(0001)-oriented β-Si3N4 covered by NH2 and NH species at respective areal densities of 6.0 and 6.0 per nm², etch step (*N)2(*NH)TiF + H2O(g) → (*N)2TiF(OH)···*NH2 (H2O adding across the Ti-N back bond (to *NH); Ti in place of the reacting Si atom), cell area 1.50 nm² by HSE06-D3(BJ)//r2SCAN+rVV10 with a CCSD(T) cluster correction (remark: not checked against measurements) → adsorption energy before reaction (negative if bound) -0.52 eV, reaction energy (from the separated reactants to the product) -0.39 eV
α-cristobalite SiO2 cut along the (101) plane and hydroxylated to 4.9 Q³ Si–OH groups per nm², etch step (*O)2Si(OH)2 + H2O(g) → (*O)Si(OH)3 + *OH (H2O breaking the Si-O back bond; once the site has reacted with 1 H2O), cell area 1.63 nm² by HSE06-D3(BJ)//r2SCAN+rVV10 (remark: not checked against measurements) → adsorption energy before reaction (negative if bound) -0.73 eV, reaction energy (from the separated reactants to the product) -0.14 eV, reaction energy (from the separated reactants to the product, at the best site found) -0.29 eV